Calculated properties

formula  symmetry  system  functional  remark  result
La2NiO6Zn  R-3, #148  -  rSCAN  -  effective mass of electrons 1.31 m0
HfPdSb  P-62m, #189  ε_biax = -0.5% in the (0001) plane  rMS-RPBEl  -  volume per atom 19 Å3/atom
Cd4S2SeTe  P-4m2  -  r2SCAN  -  theoretical density 5.234 g/cc; mean nearest-neighbour (NN) spacing 2.613 Å; lattice parameter a 4.339 Å; cell parameter along the c axis 12.14 Å; average distance from the Cd site to its 4 nearest neighbors 2.650 Å
MgNiO2  Pmmm  -  r2SCAN  -  net spin moment 0.0 Bohr magnetons per atom
Ir8Si  I4/mmm, #139  -  PBEsol  -  volume per atom 14 Å3/atom
Ba2BiOPZn2  Cm, #8  -  HSE06  -  calculated energy gap 0.8 eV
Co4MoPt  F-43m, #216  -  r2SCAN  doubtful  volume per atom 12 Å3/atom
SSc2Te2  R-3m, #166  ε_biax = +0.8% in the (0001) plane  HSE06  -  calculated smallest direct gap 1.638 eV